2H-AlN, complex formed by a calcium substitutional on aluminum and a zinc substitutional on aluminum, charge -1, spin 1/2, about Cs symmetry, nucleus: N with 4 Al at 1.86 to 1.91 Å, 2.79 Å from the atom with the most spin, mean of 2 alike
functional: DD-PBE0 on HSE06 geometries
isotropic part of the nitrogen-14 hyperfine tensor: 3.29 MHz
dipolar hyperfine coupling T of ¹⁴N (A∥ = A_iso + 2T): 2.39 MHz
net spin within the atom's Voronoi cell: 0.040 electrons

wurtzite GaN (space group P63mc), B on Ga's site next to F on N's site, charge +1, spin 1/2, about C1 symmetry, nucleus: N with 4 Ga at 1.94 to 1.96 Å, 1.96 Å from the atom with the most spin
functional: HSE06
remark: this charge is never the stable one
isotropic part of the nitrogen-14 hyperfine tensor: 23.5 MHz
dipolar hyperfine coupling T of ¹⁴N (A∥ = A_iso + 2T): 2.17 MHz
quadrupolar coupling constant CQ for nitrogen-14: 0.27 MHz
nuclear quadrupole coupling asymmetry η: 0.06
net spin within the atom's Voronoi cell: 0.050 electrons
s-projected spin magnetization within the atom's PAW sphere: 0.008 electrons

h-BN, complex formed by a nitrogen antisite on the boron site and an oxygen substitutional on nitrogen, at the measured lattice, charge 0, spin 1/2, about Cs symmetry, nucleus: N with 2 N at 1.39 Å, part of the defect and with the most spin
functional: HSE06
isotropic part of the nitrogen-14 hyperfine tensor: 42.4 MHz
dipolar hyperfine coupling T of ¹⁴N (A∥ = A_iso + 2T): 40.9 MHz
quadrupolar coupling constant CQ for nitrogen-14: 4.60 MHz
nuclear quadrupole coupling asymmetry η: 0.59
net spin within the atom's Voronoi cell: 0.677 electrons
s-projected spin magnetization within the atom's PAW sphere: 0.023 electrons